Calculations on NaRhSe2 (sodium rhodium selenide) in R3m, No. 160 with PET-MAD-S 1.6+D3(BJ) (machine-learned potential) (remark: without LO-TO splitting) yield a highest Γ-point phonon frequency of 256 cm^-1. Calculations on Mg3ZnSn2O8 in R-3m with SevenNet-l3i5 (machine-learned potential) (remark: without LO-TO splitting) yield a highest Γ-point phonon frequency of 666 cm^-1. With PBEsol, we obtain for Cs2PdH6 (cesium palladium hydride) in Fm-3m, No. 225 (external pressure of 3 GPa) (remark: without LO-TO splitting) a highest Γ-point phonon frequency of 1977 cm^-1. Calculations on Cs2Nb2TeSSe4 in P1, No. 1 with PET-MAD-S 1.6 (machine-learned potential) (remark: without LO-TO splitting) yield a highest Γ-point phonon frequency of 396 cm^-1.